Compound	Symmetry	Case	expt.	Method	Remark	Result
Sn atom dissolved interstitially in amorphous SiBCN with 8% H content	-	mean of per-cell minimum-energy sites	-	r2SCAN	not checked against measurements; the glass is a bond-switching model; the guest binds to a flaw of the glass in some cells; a charge between them is left out, as it didn't stay on the guest; inside a band	(+4/+2) thermodynamic transition level above the valence band edge -0.49 eV
monoclinic O2Zr	-	Sc substitutional on Zr (Sc_Zr), total magnetic moment 2 μB for q = +1 and 1 μB for q = 0, metastable configuration at q = 0	-	DD-r²SCAN	the same atoms are lower as another defect; the host itself traps this carrier about as well	(+1/0) thermodynamic transition level above the valence band edge 0.85 eV; (+1/0) thermodynamic transition level below the conduction band edge 5.16 eV
θ-Al2O3	C2/m, #12	F-F pair (F_O–F_O), ground-state configuration in each charge state	-	r2SCAN	the pair may not be bound; not checked against measurements	(+2/0) thermodynamic transition level above the valence band edge 4.51 eV; pressure coefficient of the energy separation from the VBM up to the (+2/0) level 8 meV/GPa; ∂(E_CBM − ε(+2/0))/∂P 36 meV/GPa
cubic GaP	-	Ir substitutional on Ga (Ir_Ga), net spin moment: 0 μB for charge +2, 1 μB for charge +1	-	HSE06	-	(+2/+1) thermodynamic transition level above the valence band edge 0.21 eV; (+2/+1) thermodynamic transition level below the conduction band edge 2.05 eV
zinc-blende AsGa	F-43m, #216	H-vacancy pair (H_i–v_As), net spin moment: 1 μB for charge -1, 0 μB for charge -2	-	HISS	one charge is never the lowest (negative U); the same atoms are lower as another defect; this method missed its lab check	(−1/−2) thermodynamic transition level above the valence band edge 1.23 eV; (−1/−2) thermodynamic transition level below the conduction band edge 0.49 eV
wurtzite AlN	-	Zr-Si pair (Zr_Al–Si_Al), ground-state configuration in each charge state	-	DD-r²SCAN	not checked against measurements	(+1/0) thermodynamic transition level above the valence band edge 5.27 eV; pressure coefficient of the energy separation from the VBM up to the (+1/0) level 7 meV/GPa; ∂(E_CBM − ε(+1/0))/∂P 37 meV/GPa
CdI2-type HfS2	-	interstitial Ti atom (Ti_i)	-	HSE06	a lower state may be missing; a less sure level; may be too deep; less sure for a partly filled d or f shell; this method missed its lab check	(+2/+1) thermodynamic transition level above the valence band edge 1.67 eV; (+2/+1) thermodynamic transition level below the conduction band edge 0.19 eV
β-Ga2O3	C2/m	Ir on Ga's site, in its lowest form at each charge	Ga2O3 (C2/m): defect level below the conduction band 2.25 eV (single crystal, for Ir, deep donor, Ir3+/Ir4+, Ga(II) site, optical threshold, photoinduced IR absorption)	DD-r²SCAN	not checked against measurements	(+1/0) thermodynamic transition level above the valence band edge 2.97 eV; pressure coefficient of the energy separation from the VBM up to the (+1/0) level 6 meV/GPa; ∂(E_CBM − ε(+1/0))/∂P 39 meV/GPa
interstitial Sr atom in porous organosilicate glass (SiCOH) with two methyls per three Si atoms	-	mean of per-cell minimum-energy sites	-	r2SCAN	not checked against measurements; the glass is a bond-switching model	(+2/0) thermodynamic transition level above the valence band edge 3.72 eV
alpha-quartz SiO2	P3221	F on O's site next to Mg on Si's site, net spin 1 μB at charge +2 and 0 μB at charge +1	-	DD-r²SCAN	it has rearranged away from the named sites	(+2/+1) thermodynamic transition level above the valence band edge 2.27 eV; (+2/+1) thermodynamic transition level below the conduction band edge 8.31 eV
ordered In0.5Al0.5P	P-4m2, #115	Rh substitutional on In (Rh_In)	-	G0W0 from r²SCAN + r²SCAN relaxation energies	less sure for a partly filled d or f shell; not converged with the cell's size; not checked against measurements	(0/−1) thermodynamic transition level above the valence band edge 1.35 eV
wurtzite GaN	P63mc	Mn on Ga's site next to S on N's site, in its lowest form at each charge	-	r2SCAN	its two charges lie on unlike sites or axes; not checked against measurements	(+1/0) thermodynamic transition level above the valence band edge 1.06 eV; pressure coefficient of the energy separation from the VBM up to the (+1/0) level 10 meV/GPa; ∂(E_CBM − ε(+1/0))/∂P 26 meV/GPa
4H-SiC	P63mc	Mg on Si's site next to interstitial F, on the hexagonal site of Si, net spin 0 μB at charge -1 and 1 μB at charge -2, in a metastable form at charge -1	-	HSE06	one charge is never the lowest (negative U)	(−1/−2) thermodynamic transition level above the valence band edge 2.20 eV; (−1/−2) thermodynamic transition level below the conduction band edge 0.94 eV
tetragonal GeO2	-	Co substitutional on Ge (Co_Ge), net spin moment: 1 μB for charge 0, 0 μB for charge -1	-	r2SCAN	a lower electronic state was found; this method missed its lab check	(0/−1) thermodynamic transition level above the valence band edge 0.83 eV; (0/−1) thermodynamic transition level below the conduction band edge 1.68 eV
monoclinic HfO2	-	Ta-N pair (Ta_Hf–N_O), on O bonded to 3 Hf at 2.08 Å on average, magnetization 1 μB per cell at charge +3 and 0 μB per cell at charge +2, not the lowest-energy form at charge +3	-	DD-r²SCAN	one charge is never the lowest (negative U); the pair isn't bound at some charges	(+3/+2) thermodynamic transition level above the valence band edge 1.78 eV; (+3/+2) thermodynamic transition level below the conduction band edge 4.80 eV
cubic AsB	F-43m, #216	Re substitutional on B (Re_B)	-	HSE06	spin-orbit coupling matters here, and is left out; less sure for a partly filled d or f shell; a charge may not be stable	(0/−1) thermodynamic transition level above the valence band edge 1.81 eV; (0/−1) thermodynamic transition level below the conduction band edge 0.02 eV
an extra Ag atom in organosilicate glass (SiCOH) with one methyl group to each Si	-	mean over cells' lowest sites	-	r²SCAN+rVV10 on r²SCAN geometries	not checked against measurements; the glass is a bond-switching model	(+1/0) thermodynamic transition level above the valence band edge 3.41 eV; (0/−1) thermodynamic transition level above the valence band edge 4.23 eV
AlSb	F-43m, #216	Se substitutional on Sb (Se_Sb)	AlSb (F-43m): defect level below the conduction band 0.147 eV (for Se, donor), defect level below the conduction band 160 meV (for Se, donor, thermal activation energy, Hall data)	r²SCAN+rVV10 with HSE06 band edges	spin-orbit coupling matters here, and is left out; this method missed its lab check	(+1/0) thermodynamic transition level above the valence band edge 1.56 eV; (+1/0) thermodynamic transition level below the conduction band edge 0.20 eV
F atom occupying the N lattice site of a freestanding h-BN single layer	-	-	-	dielectric-dependent range-separated hybrid r²SCAN	a charge is only barely stable; such values missed their lab check	(+2/+1) thermodynamic transition level above the valence band edge 1.18 eV; (+2/+1) transition level referenced to vacuum -6.67 eV; (+1/0) thermodynamic transition level above the valence band edge 1.31 eV; (+1/0) transition level referenced to vacuum -6.54 eV
rutile MgF2	P42/mnm	interstitial Ru	-	DD-RSH-CAM	a lower state may be missing; less sure for a partly filled d or f shell; an unsure finite-size correction; the carriers may be the host's own; a charge may not be stable; the host's gap may be too wide; this method missed its lab check	(+5/+4) thermodynamic transition level above the valence band edge 1.03 eV; (+5/+4) thermodynamic transition level below the conduction band edge 13.18 eV
MgO	Fm-3m	Ga on Mg's site next to Li on Mg's site, in its lowest form at each charge	-	r2SCAN	the pair may not be bound; not checked against measurements	(0/−2) thermodynamic transition level above the valence band edge 5.32 eV; pressure coefficient of the energy separation from the VBM up to the (0/-2) level 56 meV/GPa; ∂(E_CBM − ε(0/-2))/∂P 5 meV/GPa
luzonite Ga0.75Al0.25As	P-43m, #215	Hf substitutional on Al (Hf_Al), atomically ordered alloy	-	r²SCAN with HSE06 band edges	spin-orbit coupling matters here, and is left out; less sure for a partly filled d or f shell; this method missed its lab check	(+1/0) thermodynamic transition level above the valence band edge 1.39 eV; (+1/0) thermodynamic transition level below the conduction band edge 0.28 eV
ordered GeSe0.25S0.75	P-1, #2	Pt substitutional on Ge (Pt_Ge), ordered alloy, 2i site coordinated by 2 S and 1 Se, mean distance 2.48 Å	-	r²SCAN+rVV10 with HSE06 band edges	spin-orbit coupling matters here, and is left out; a charge may not be stable; less sure for a partly filled d or f shell	(0/−2) thermodynamic transition level above the valence band edge 0.74 eV; (0/−2) thermodynamic transition level below the conduction band edge 0.87 eV; (−2/−4) thermodynamic transition level above the valence band edge 1.61 eV; (−2/−4) thermodynamic transition level below the conduction band edge 0.01 eV
an extra Mn atom in organosilicate glass (SiCOH) with CH2 as a quarter of its bridges	-	mean over cells' lowest sites	-	r2SCAN	not checked against measurements; the glass is a bond-switching model	(+2/+1) thermodynamic transition level above the valence band edge 1.99 eV; (+1/0) thermodynamic transition level above the valence band edge 2.26 eV